Simulation summary

- CdCu (Pm-3m, No. 221), +1% biaxial strain in the (001) plane: optB88-vdW (remark: doubtful) strain energy 1.121 meV/atom
- ordered Si0.5Ge0.125Sn0.375 (Cm, No. 8), -1.2% biaxial strain in the (001) plane: PET-OMat-S (machine-learned potential) strain energy 2.086 meV/atom, half-trace of the in-plane stress tensor (compression negative) -1.110 GPa
- V2Ti2WC5 (R3m, No. 160), +1.6% biaxial strain in the (0001) plane: PET-MAD-S 1.6 (machine-learned potential) strain energy 7.116 meV/atom, half-trace of the in-plane stress tensor (compression negative) 7.221 GPa
- MgGeN2 (R3m, No. 160), +1.6% biaxial strain in the (0001) plane: MACE-MPA-0+D3(BJ) (machine-learned potential) strain energy 5.820 meV/atom, half-trace of the in-plane stress tensor (compression negative) 4.654 GPa